compound & case & method & remark & result \\
\hline
amorphous SiOCN network in which 11% of the atoms are hydrogen (simulation cell Si₄₀O₄₀N₁₈C₁₀H₁₄) & one Cl2 molecule, guest stationary in the most stable position of one cell, its centre 2.9 Å from the nearest atom of the empty glass, nearest guest–host pair Cl–N at 2.62 Å & r2SCAN+rVV10 & the glass is a bond-switching model; for the intact gas, which may also react with the glass & harmonic vibrational frequency of the guest's highest mode with the glass atoms frozen 440 cm-1; ω_harm of the guest (2nd highest mode, fixed host) 140 cm-1; harmonic vibrational frequency of the guest's 3rd highest mode with the glass atoms frozen 130 cm-1; 4th highest harmonic frequency from the guest-only partial Hessian 90 cm-1; 5th highest harmonic frequency from the guest-only partial Hessian 60 cm-1; 6th highest harmonic frequency from the guest-only partial Hessian 50 cm-1 \\
the reaction CCHCHCHC* → CHCHCHC* + C* on Ru(10-11) & - & r2SCAN+rVV10//rev-vdW-DF2 & the same calculation in rev-vdW-DF2 missed its lab check & activation barrier relative to the adsorbed reactant 1.42 eV \\
reaction of adsorbed cyclopentadienyl to give adsorbed CHCHCHCHCH on the (111) surface of nickel & - & rev-vdW-DF2 & - & breaking C–C bond length in the transition state 2.04 Å; imaginary frequency of the transition state (magnitude, rigid slab) 385 cm-1; q_Bader(ads) at the TS -0.56 e; ZPE correction to Ea,fwd -0.09 eV \\
fluorine substituting for oxygen in amorphous indium gallium zinc oxide (In:Ga:Zn = 1:4:1) & averaged across sites & r2SCAN & a learned potential made the glass; not checked against measurements; some of its traps are shallow in r2SCAN, and may ionise in a larger cell & charge-state transition level (+/−) under the CBM -0.67 eV \\
amorphous InGaZnO₄ generated with a cooling rate of 270 K/ps & Ga atom (neighbours O at 1.80, 1.82 and 1.83 Å; nearest metal Zn at 3.11 Å; 1.75 Å from the defect) with the most spin in its sphere at an O vacancy (charge +1; the missing O was bonded to 1 In, 1 Ga and 2 Zn; nearest metals Ga at 1.8 Å, Zn at 2.1 Å, In at 2.3 Å, Zn at 2.7 Å and Ga at 3.5 Å) & LAK on r2SCAN geometries & not checked against measurements; a learned potential made the glass; it may ionize in a larger cell; the isotropic part lacks core polarization; this form is never the stable one in HSE06 & Ga-69 isotropic HFCC 1025 MHz; ⁶⁹Ga hyperfine tensor eigenvalue closest to zero 975 MHz; intermediate-magnitude principal component of the gallium-69 hyperfine interaction 976 MHz; gallium-69 principal hyperfine parameter A of largest magnitude 1126 MHz \\
Hf(NH)Br(ads) → HfNBr(ads) + H(ads) on HfN(100) with mixed Hf/N termination & - & r2SCAN+rVV10//rev-vdW-DF2 & the same calculation in rev-vdW-DF2 missed its lab check; the program warned about an electronic state; the barrier may be too low, as DFT didn't follow the whole path & activation barrier relative to the adsorbed reactant 1.13 eV \\
gas-phase reaction Zr(NMe2)(OMe)3 → Zr(OMe)3 + NMe2 & - & a collision-limit estimate on r2SCAN-D4//PBE0-D3(BJ) & not checked against measurements & log10 of an upper bound on the high-pressure rate constant in s⁻¹ at 200 °C -16.5; log10 of an upper bound on the high-pressure rate constant in s⁻¹ at 300 °C -10.2; log10 of an upper bound on the high-pressure rate constant in s⁻¹ at 400 °C -5.7 \\
CH₂C(CH₂)NCCH₂* dissociation into CH₂C(CH₂)N* and CH₂C* on the Al-terminated θ-CuAl₂(001) surface & - & rev-vdW-DF2 & - & dTS(C-N), breaking bond 2.14 Å; imaginary frequency of the transition state (magnitude, rigid slab) 226 cm-1; q_Bader(ads) at the TS -3.62 e; ZPE correction to Ea,fwd -0.10 eV \\
monoclinic P21/c Hf₀.₅Zr₀.₅O₂ with 12.5% cation-site Yb doping and 3.12% of O sites vacant for charge compensation & fully relaxed, single Hf₁₄Zr₁₄Yb₄O₆₂ SQS & LDA & not checked against measurements & tr(ε∞)/3 4.95 \\
gas-phase electron-impact dissociative ionization e + MnCl(CO)₄ → MnCl(CO)₃⁺ + CO + 2e & - & ωB97M-V//ωB97X-D3(BJ) & not checked against measurements; far from the other functionals & minimum energy thermochemically required for the reaction at 0 K 7.64 eV \\
Σ43 (335)[1-10] symmetric tilt grain boundary in rock-salt TaC & - & r2SCAN & not checked against measurements & ideal fracture energy referenced to plain, relaxed crystal surfaces 5.03 J m-2; work of separation of the perfect crystal along the grain boundary planes 7.21 J m-2 \\
CH₃C(CH₂)(CH₃)N ligand transfer from adsorbed Mo(CH₃C(CH₂)(CH₃)N)((CH₃)₃CN) to the Mo(110) surface leaving adsorbed Mo((CH₃)₃CN) & - & RPBE//rev-vdW-DF2 & a ligand is bound by another atom than usual; the saddle has no imaginary mode on a rigid slab; the barrier may be too low, as DFT didn't follow the whole path & activation barrier relative to the adsorbed reactant 0.81 eV \\
amorphous SiO₂ with 4.1 OH groups/nm² & Si atom (in F2Si; bonded to 2 F, and to O and Si of the surface) of reacted SiF2 (inserted into a surface Si-O bond), 0.69 nm⁻² coverage & PBEsol ΔSCF on r2SCAN+rVV10 geometries & its lab check passed, but had no case like this; one small patch, and a learned potential made the glass; the surface is metastable, as it has a lower form; other products may be lower & Si 2p3/2 XPS binding energy referred to the vacuum level of the surface before adsorption and calibrated to a single measured peak 108.33 eV; XPS chemical shift of Si 2p3/2 from the substrate component -0.26 eV \\
aqueous cleavage of the Si-O bond of Si((CH2)3NH2)(OH)2-OSiH3 (a cluster model of a low-k film or a silane's monolayer) by HF & 3 extra explicit H2O, [etchant] = 1 M, associative pathway & PBE0-D3(BJ)/SMD//B3LYP-D4 & this method missed its lab check; the change with temperature is unreliable & log10 of the Eyring rate constant per bond (s⁻¹) at 80 °C and 1 M etchant 4.1 \\
bare W(110) & reaction Zr(NMe2)4 → Zr(NMe2)3* + NMe2* (Zr(NMe2)4 = tetrakis(dimethylamido)zirconium) at a full inhibitor layer of acetic acid (bound by AcOH → C2H3O2* + ½ H2; 7.4 per nm²), 1.48 nm² cell, gas at 10 Pa & transition-state theory on optB88-vdW//r2SCAN+rVV10 & not checked against measurements; from a constrained structure, not a true saddle; the final products' energy is unknown; the inhibitors move aside, over an unknown barrier; with estimated vibrations & log10 of the net rate per site in s⁻¹ at 150 °C, ignoring competing reactions -74.1; log10 of the net rate per site in s⁻¹ at 250 °C, ignoring competing reactions -61.2; log10 of the net rate per site in s⁻¹ at 350 °C, ignoring competing reactions -52.4 \\
gas-phase dissociative ionization e⁻ + HfMeCl → HfCl⁺ + CH3 + 2 e⁻ & - & r2SCAN-D4//ωB97X-D3(BJ) & not checked against measurements & minimum energy thermochemically required for the reaction at 0 K 9.92 eV \\